First-principles data

gas-phase abstraction from WO2Cl2 by CH3 to form WO2Cl and CH3Cl
functional: PBE0-D3(BJ)//ωB97X-D3(BJ)
remark: the same calculation in ωB97M-V missed its lab check on transition metals' reaction enthalpies; strong spin-orbit coupling is left out
ΔrH(298 K): 93.9 kJ mol⁻¹

fluorine incorporated in place of oxygen in an amorphous Ga-Zn-O network (Ga-to-Zn ratio of 2 to 1), at the position of a host O atom formerly bound to Ga (1.86 Å), Ga (1.92 Å) and Ga (2.02 Å)
functional: HSE06 (relaxed in HSE06)
remark: a learned potential made the glass; not checked against measurements; one site in one model
reaction energy for filling the oxygen vacancy with ½F2 (charge state 0 → +1, Fermi level at the CBM, negative if favorable): -4.34 eV
reaction energy for filling the oxygen vacancy with ½F2 (charge state +2 → +1, Fermi level at the CBM, negative if favorable): -4.78 eV